Computed values

NiTeO4 (P21/c, #14) by r2SCAN+U -> unsigned on-site spin magnetic moment (Ni, w/ SOC) 1.71 Bohr magnetons
NaTlUF6 (P-31c, #163) by r2SCAN+U -> unsigned on-site spin magnetic moment (U, w/ SOC) 1.57 Bohr magnetons, total spin moment (SOC included) 1.90 μB per formula unit
Ca2CoIr3Ge4 (P-4m2, #115) by DFT-r2SCAN -> unsigned on-site spin magnetic moment (Co, w/ SOC) 0.71 Bohr magnetons
Ag2PbAuBr8 (P2/m, #10) by r2SCAN+rVV10 -> unsigned on-site spin magnetic moment (Ag, w/ SOC) 0.16 Bohr magnetons, total spin moment (SOC included) 1.21 μB per formula unit
TlMnNbTe3 (P21/m, #11) by r2SCAN+rVV10 -> unsigned on-site spin magnetic moment (Mn, w/ SOC) 3.88 Bohr magnetons, unsigned on-site spin magnetic moment (Nb, w/ SOC) 1.05 Bohr magnetons
MnNi2Ir6 (P-1, #2) by DFT-r2SCAN -> unsigned on-site spin magnetic moment (Mn, w/ SOC) 3.41 Bohr magnetons
Fe4NiPt4 (I4/mmm, #139) by DFT-r2SCAN -> unsigned on-site spin magnetic moment (Fe, w/ SOC) 3.23 Bohr magnetons, unsigned on-site spin magnetic moment (Ni, w/ SOC) 0.87 Bohr magnetons, unsigned on-site spin magnetic moment (Pt, w/ SOC) 0.42 Bohr magnetons, total spin moment (SOC included) 14.85 μB per formula unit
Cs3LaNp2Se6 (C2/m, #12) by r2SCAN+rVV10 -> unsigned on-site spin magnetic moment (Np, w/ SOC) 3.60 Bohr magnetons, total spin moment (SOC included) 7.76 μB per formula unit
Cs2MnNp2Se6 (C2/m, #12) by r2SCAN+rVV10 -> unsigned on-site spin magnetic moment (Mn, w/ SOC) 4.46 Bohr magnetons, unsigned on-site spin magnetic moment (Np, w/ SOC) 2.87 Bohr magnetons
TlCdMoF6 (P-31c, #163) by r2SCAN+U -> unsigned on-site spin magnetic moment (Mo, w/ SOC) 1.76 Bohr magnetons, total spin moment (SOC included) 3.00 μB per formula unit
PuHI2 (R3m, #160) by r2SCAN+rVV10 -> unsigned on-site spin magnetic moment (Pu, w/ SOC) 4.24 Bohr magnetons
Ni2Rh3Pt4 (C2/m, #12) by DFT-r2SCAN -> unsigned on-site spin magnetic moment (Ni, w/ SOC) 1.00 Bohr magnetons, unsigned on-site spin magnetic moment (Pt, w/ SOC) 0.31 Bohr magnetons, total spin moment (SOC included) 5.22 μB per formula unit
Ag2Ir2O7 (Fd-3m, #227) by DFT-r2SCAN -> unsigned on-site spin magnetic moment (Ir, w/ SOC) 0.07 Bohr magnetons, total spin moment (SOC included) 0.40 μB per formula unit
HfRhIrAl (F-43m, #216) by DFT-r2SCAN -> unsigned on-site spin magnetic moment (Rh, w/ SOC) 0.26 Bohr magnetons, total spin moment (SOC included) 0.41 μB per formula unit
Mn2TaGa (P4/mmm, #123) by DFT-r2SCAN -> unsigned on-site spin magnetic moment (Mn, w/ SOC) 2.81 Bohr magnetons, unsigned on-site spin magnetic moment (Ta, w/ SOC) 0.79 Bohr magnetons, total spin moment (SOC included) 4.23 μB per formula unit
Rb2AgPa2Se6 (C2/m, #12) by r2SCAN+rVV10 -> unsigned on-site spin magnetic moment (Pa, w/ SOC) 0.41 Bohr magnetons, total spin moment (SOC included) 0.89 μB per formula unit
K2FePuO6 (Fm-3m, #225) by r2SCAN+U -> unsigned on-site spin magnetic moment (Fe, w/ SOC) 3.91 Bohr magnetons, unsigned on-site spin magnetic moment (Pu, w/ SOC) 1.47 Bohr magnetons, total spin moment (SOC included) 5.93 μB per formula unit
Bi2MnFeO6 (P1) by r2SCAN+U -> unsigned on-site spin magnetic moment (Mn, w/ SOC) 3.31 Bohr magnetons, unsigned on-site spin magnetic moment (Fe, w/ SOC) 3.89 Bohr magnetons
Sc2Ir2O7 (Fd-3m, #227) by DFT-r2SCAN -> unsigned on-site spin magnetic moment (Ir, w/ SOC) 0.35 Bohr magnetons, total spin moment (SOC included) 1.42 μB per formula unit
Sc12Fe6Bi (Im-3, #204) by DFT-r2SCAN -> unsigned on-site spin magnetic moment (Sc, w/ SOC) 0.20 Bohr magnetons, unsigned on-site spin magnetic moment (Fe, w/ SOC) 1.97 Bohr magnetons, total spin moment (SOC included) 7.06 μB per formula unit
U(PO4)Cl (Cmcm, #63) by r2SCAN+U -> unsigned on-site spin magnetic moment (U, w/ SOC) 1.58 Bohr magnetons, total spin moment (SOC included) 1.89 μB per formula unit
Ba2FeOsO6 (R-3m, #166) by r2SCAN+U -> unsigned on-site spin magnetic moment (Fe, w/ SOC) 3.84 Bohr magnetons, unsigned on-site spin magnetic moment (Os, w/ SOC) 1.20 Bohr magnetons, total spin moment (SOC included) 2.09 μB per formula unit
RbAuPaSe3 (Cmcm, #63) by r2SCAN+rVV10 -> unsigned on-site spin magnetic moment (Pa, w/ SOC) 0.90 Bohr magnetons
FrCuUSe3 (Cmcm, #63) by r2SCAN+rVV10 -> unsigned on-site spin magnetic moment (U, w/ SOC) 1.88 Bohr magnetons, total spin moment (SOC included) 1.90 μB per formula unit
Gd3Sn7 (Cmmm) by DFT-r2SCAN -> unsigned on-site spin magnetic moment (Gd, w/ SOC) 7.13 Bohr magnetons
Hf3Zn7Al2 (R-3m, #166) by DFT-r2SCAN -> unsigned on-site spin magnetic moment (Hf, w/ SOC) 0.19 Bohr magnetons, total spin moment (SOC included) 0.24 μB per formula unit
Li2PuGeSe4 (P2/m, #10) by DFT-r2SCAN -> unsigned on-site spin magnetic moment (Pu, w/ SOC) 4.08 Bohr magnetons
K4Ac3NpTe8 (R-3m, #166) by r2SCAN+rVV10 -> unsigned on-site spin magnetic moment (Np, w/ SOC) 3.75 Bohr magnetons, total spin moment (SOC included) 3.88 μB per formula unit
Ra2FeNpO6 (I4/mmm, #139) by r2SCAN+U -> unsigned on-site spin magnetic moment (Fe, w/ SOC) 3.37 Bohr magnetons, unsigned on-site spin magnetic moment (Np, w/ SOC) 1.07 Bohr magnetons, total spin moment (SOC included) 4.94 μB per formula unit
Ba2CmF8 (C2/m, #12) by DFT-r2SCAN -> magnitude of the Cm spin magnetic moment with spin-orbit coupling 5.36 Bohr magnetons, total spin moment (SOC included) 5.83 μB per formula unit
Ca2Rh3Au (R-3m) by DFT-r2SCAN -> unsigned on-site spin magnetic moment (Rh, w/ SOC) 0.28 Bohr magnetons
KPuO2(CO3) (P63/mmc, #194) by DFT-r2SCAN -> unsigned on-site spin magnetic moment (Pu, w/ SOC) 2.33 Bohr magnetons